Computed values

At the r2SCAN level, AcRhSbO (P4/nmm) shows an imaginary part of the interband dielectric function at 3 eV of 8.5 and an imaginary part of the interband dielectric function at 5 eV of 6.6.